Simulation summary

Q: What does hybrid DFT (HSE06) give for a substitutional Os impurity at the Fe site in tetragonal CaRuFeSi₂ (I4̄m2, No. 119) (substitution level 1/5) (remark: doubtful: it includes the strain energy of another functional's geometry)?
A: The substitution energy is -1.92 eV.

Q: What does r2SCAN+SOC give for a substitutional Pt impurity at the Au site (site 1 of 3) in orthorhombic Sr₂MgAu₄In₃ (C222, No. 21) (substitution level 1/12) (remark: doubtful: it includes the strain energy of another functional's geometry)?
A: The substitution energy is -0.28 eV.

Q: What does DFT-PBEsol give for a substitutional C impurity at the P site (6-fold site) in hexagonal TiCo₆P₄ (P6̄m2, No. 187) (substitution level 1/12)?
A: The substitution energy is 2.69 eV.

Q: What does DFT (r2SCAN) give for a substitutional Co impurity at the Pt site in hexagonal Pt₂B (P6₃/mmc, No. 194) (substitution level 1/16)?
A: The substitution energy is 0.41 eV.

Task: estimate the hybrid DFT (HSE06) result for a substitutional La impurity at the Sr site in cubic SrCa₇ (Fm3̄m, No. 225) (substitution level 1/4) (remark: doubtful: it includes the strain energy of another functional's geometry).
Answer: substitution energy 0.24 eV

Task: estimate the DFT (r2SCAN) result for a substitutional Ca impurity at the Sc site (next to 6 Cl) in rhombohedral Sc₇NiCl₁₂ (R3̄, No. 148) (substitution level 1/14).
Answer: substitution energy -1.56 eV

Task: estimate the DFT-PBEsol result for a substitutional W impurity at the Mo site in Chevrel-phase SrMo₆Se₈ (substitution level 1/12).
Answer: substitution energy 0.50 eV

Task: estimate the DFT (r2SCAN) result for a substitutional Pt impurity at the Pd site in trigonal PdAu₃Ag₅Sn₃ (P3m1, No. 156) (substitution level 1/4).
Answer: substitution energy 0.15 eV

Task: estimate the DFT-PBEsol result for a substitutional Nb impurity at the U site in AlB2-type UB₂ (substitution level 1/12).
Answer: substitution energy 0.24 eV

Q: What does DFT-PBEsol give for Hf substituting for Zr in ZrNbSi2As2 (P4mm) (1 in 4)?
A: The substitution energy is 0.21 eV.

Task: estimate the PET-OMat-S (machine-learned potential) result for a substitutional Sb impurity at the Te site (next to 2 Cd and 2 Mg) in tetragonal Mg₃CdTe₄ (P4̄m2, No. 115) (substitution level 1/16).
Answer: substitution energy 1.57 eV

Q: What does DFT (r2SCAN) give for a substitutional Zn impurity at the Bi site in monoclinic Bi₂S₃O₁₂ (C2/c, No. 15) (substitution level 1/4)?
A: The substitution energy is 2.21 eV.